Sc2AgZn in Fm-3m by DFT-r2SCAN -> formation energy per atom -0.33 eV per atom
Sr2TeS in P63/mmc by r2SCAN+rVV10 -> Pugh ratio (K/G) 1.56, longitudinal acoustic velocity 4.34 km/s, sound velocity v<sub>T</sub> (shear mode) 2.55 km/s, average speed of sound 2.83 km/s, Debye temperature T<sub>D</sub> 265 K, minimum lattice contribution to the thermal conductivity 0.52 W m⁻¹ K⁻¹
Y<sub>4</sub>AgGa<sub>12</sub> in Im-3m, #229 by DFT-r2SCAN -> Ga 4p electron count per atom (filled states) 2.1, centroid of the occupied Ga 4p PDOS (E<sub>F</sub> = 0) -3.56 eV
Sr<sub>3</sub>Sc<sub>2</sub>Si<sub>3</sub>O<sub>12</sub> in Ia-3d, #230 by DFT-r2SCAN -> Sc NQCC (absolute value) 19.0 MHz, frequency of the uppermost Sc NQR line 4.07 MHz, electric field gradient (EFG) V<sub>zz</sub> at silicon nuclei -1.38 ×10²¹ V/m², asymmetry parameter η of the Si EFG tensor 0.00, electric field gradient (EFG) V<sub>zz</sub> at oxygen nuclei 6.29 ×10²¹ V/m², asymmetry parameter η of the O EFG tensor 0.28
CaPd<sub>4</sub>Pt<sub>2</sub> in I4/mmm, #139 by DFT-r2SCAN -> Pd NQCC (absolute value) 65.9 MHz, frequency of the uppermost Pd NQR line 18.2 MHz
CsPaGeO<sub>5</sub> in C2/c, #15 by DFT-r2SCAN -> Cs 5p electron count per atom (filled states) 5.9, occupied Cs 5p band centre relative to the VBM -5.86 eV, Pa 6d electron count per atom (filled states) 1.6, occupied Pa 6d band centre relative to the VBM -2.98 eV, Pa 5f electron count per atom (filled states) 1.5, occupied Pa 5f band centre relative to the VBM -1.71 eV
Sr<sub>3</sub>CaTe<sub>4</sub> in Cmmm, #65 by r2SCAN+rVV10 -> average QTAIM atomic volume of Sr 20.4 Å³, average QTAIM atomic volume of Ca 15.4 Å³, average QTAIM atomic volume of Te 52.4 Å³
AgAsSe<sub>3</sub>F<sub>6</sub> in C2/m, #12 by r2SCAN+rVV10 -> average Bader charge of Ag 0.55 e, average Bader charge of As 3.25 e, average Bader charge of Se 0.14 e, average Bader charge of F -0.70 e
Tb4Fe3B6 in C2/m by DFT-r2SCAN (remark: 4f levels left out) -> calculated E<sub>gap</sub> 0.00 eV
Pb3TiO5 in P21 by r2SCAN with spin–orbit coupling -> magnitude of the valence-band spin splitting 10 meV, spin-splitting parameter α of the valence band 0.16 eV Å, spin-orbit-induced spin splitting in the conduction band 24 meV
PbPdSi(P<sub>2</sub>O<sub>7</sub>)<sub>2</sub> in P2<sub>1</sub>/m, #11 by DFT-r2SCAN -> electron effective mass 14.00 m₀
Y<sub>4</sub>Ta<sub>2</sub>Al<sub>3</sub>C<sub>3</sub> in C2/c, #15 by DFT-r2SCAN -> calculated fundamental gap including spin–orbit effects 0.00 eV
Ba<sub>2</sub>CaAu<sub>2</sub> in P4/mbm, #127 by DFT-r2SCAN -> elastic stiffness constant C<sub>11</sub> 38.2 GPa, elastic stiffness constant C<sub>12</sub> 21.8 GPa, elastic stiffness constant C<sub>13</sub> 25.7 GPa, elastic stiffness constant C<sub>33</sub> 46.3 GPa, elastic stiffness constant C<sub>44</sub> 16.3 GPa, elastic stiffness constant C<sub>66</sub> 11.6 GPa
Pt<sub>4</sub>GeSi in P4/mmm, #123 by DFT-r2SCAN -> R(450 nm) 53 %, R(550 nm) 60 %, R(633 nm) 63 %, R(650 nm) 64 %
SrPtGeSi2 in I4mm by DFT-r2SCAN -> Fermi-level DOS projected onto Sr 4d orbitals (per eV per Sr atom) 0.16, Fermi-level DOS projected onto Pt 5d orbitals (per eV per Pt atom) 0.19, Fermi-level DOS projected onto Ge 4s orbitals (per eV per Ge atom) 0.016, Fermi-level DOS projected onto Ge 4p orbitals (per eV per Ge atom) 0.31, Fermi-level DOS projected onto Si 3p orbitals (per eV per Si atom) 0.27
Ti<sub>3</sub>O<sub>5</sub>F in P-1, #2 by DFT-HSE06 -> calculated E<sub>gap</sub> 1.51 eV